Q: What does r²SCAN+rVV10 give for strontium trisulfide (space group Aea2)?
A: The electron effective mass me* along the c direction is 0.77 mₑ, the electron m* (∥ b) is 0.85 mₑ and the me*[100] is 2.8 mₑ.

Task: estimate the r²SCAN+rVV10 result for CsKTlCl3 (space group P21/m).
Answer: number of 6p electrons per thallium atom in filled states 0.8, number of 3p electrons per chlorine atom in filled states 5.7 and occupied Cl 3p band center relative to the valence band maximum -1.31 eV

Q: What does r2SCAN give for Au6ZnGa2 (space group C2/m)?
A: The absorptive part of the interband relative permittivity at 0.5 eV is 109, the absorptive part of the interband relative permittivity at 0.75 eV is 86, the absorptive part of the interband relative permittivity at 1 eV is 61, the absorptive part of the interband relative permittivity at 1.25 eV is 48, the absorptive part of the interband relative permittivity at 1.5 eV is 30 and the absorptive part of the interband relative permittivity at 2 eV is 15.

Task: estimate the r2SCAN result for UFe3B2 (space group P6/mmm).
Answer: U 6d PDOS at EF (states/eV/U atom) 0.18, U 5f PDOS at EF (states/eV/U atom) 0.77, Fe 3d PDOS at EF (states/eV/Fe atom) 0.83 and B 2p PDOS at EF (states/eV/B atom) 0.11

Q: What does r²SCAN+rVV10 give for Ba2LaS3 (space group C2/m)?
A: The σ_abs/V for a small spherical nanoparticle in water at λ = 400–700 nm is 3.4 μm²/μm³ and the σ_abs/V for a small spherical nanoparticle in water at λ = 700–1350 nm is 30 μm²/μm³.

Task: estimate the r²SCAN+rVV10 result for rubidium germanium triiodide (space group Pna21).
Answer: occupied I 5p band center relative to the valence band maximum -2.20 eV

Q: What does HSE06 give for Tl3Mn2USe6 (space group C2/m)?
A: The calculated bandgap is 1.2 eV.

Task: estimate the r2SCAN result for Sc4AuGa3 (space group P4/mmm).
Answer: volume 19 A^3/atom